compound	space group	system	functional	remark	result	experimental value
InPO$_4$	P3$_1$21	-	DFT-PBEsol	-	static k value 10	-
SrPbF$_4$	R$\bar{3}$m	-	DFT-PBE	without LO-TO splitting	highest phonon wavenumber at q = 0 (without LO–TO splitting) 290 1/cm	-
MoSiC$_2$	P3m1	+3% (10$\bar{1}$0) biaxial strain, out-of-plane dimension fixed	DFT-r2SCAN	-	lowest optical-branch frequency at the BZ center (negative for an imaginary mode) 169.4 1/cm	-
ordered Sn$_{0.5}$Ge$_{0.5}$Te$_2$	Cmc2$_1$	-	rev-vdW-DF2	-	mean density of states in a window of roughly ±0.4 eV centred on E$_F$ 0.403 states/eV per atom	-
Sb$_2$Te$_3$	R$\bar{3}$m	under biaxial strain of -0.5% in the (0001) plane	PBE+D3(BJ)	-	strain-induced change in total energy 0.368 meV per atom; average in-plane stress (tensile positive) -0.371 GPa	-
SiC	R$\bar{3}$m	+1.6% axial strain in the [11$\bar{2}$0] direction	HSE06@PBE	-	computed band gap 1.2 eV	unstrained SiC (4H, P63mc): band gap = 3.26 eV (300 K)
2H-AuAlO2	P63/mmc	+0.5% biaxial strain in the (0001) plane	DFT-PBEsol	-	computed band gap 0.7 eV	-
CrTi$_4$NbN$_6$	P$\bar{3}$m1	-	DFT (LDA)	-	mean density of states in a window of roughly ±0.4 eV centred on E$_F$ 0.454 states/eV per atom; electron spin polarization in an energy window around E$_F$ 6.56 %; largest local spin magnetic moment μ$_{spin}$ 1.897 μB	-